| Compound | Symmetry | System | Functional | Total magnetic moment per atom [Bohr magnetons per atom] |
|---|---|---|---|---|
| TiCo | No. 123 | under 9 GPa | LDA | 0.00 |
| CuCrS2 | R3m | +1% biaxial strain in the (0001) plane | GGA-PBEsol | 0.75 |